Q: What does r2SCAN+rVV10 give for a free-standing (101) slab of polar orthorhombic (Pca21) ZrO2 with 8 cation layers (polar axis along c, under +1.5% biaxial strain, 1 OH⁻ adsorbed on the positive surface and 1 H⁺ on the negative surface per 38 Å² cell) (remark: not checked against measurements)?
A: The longitudinal in-plane stress along the cell's 5.14 Å side in an equally strained bulk crystal (tension taken as positive) is 5.88 GPa, the yy component of the bulk stress tensor at equal strain (x along the 5.14 Å cell vector, z along the film normal, positive for tension) is 4.41 GPa, the magnitude of the in-plane shear component of the bulk stress tensor at the same strain (x along the 5.14 Å cell vector) is 0.04 GPa, the surface excess stress parallel to the cell edge of length 5.14 Å (positive values indicate tension) is -2.08 N/m, the transverse surface stress (90° to the 5.14 Å cell axis, tensile > 0) is 1.94 N/m and the shear surface stress along the 5.14 Å cell edge (absolute value) is 0.49 N/m.

Q: What does r2SCAN+rVV10 give for a free-standing (010) slab of polar orthorhombic (Pca21) Hf0.5Zr0.5O2 with 6 cation layers (polarization along c, alternating Hf/Zr cation planes, biaxially strained by +1.5%, bare surfaces) (remark: not checked against measurements)?
A: The longitudinal in-plane stress along the cell's 5.14 Å side in an equally strained bulk crystal (tension taken as positive) is 5.98 GPa, the yy component of the bulk stress tensor at equal strain (x along the 5.14 Å cell vector, z along the film normal, positive for tension) is 5.53 GPa and the magnitude of the in-plane shear component of the bulk stress tensor at the same strain (x along the 5.14 Å cell vector) is 0.01 GPa.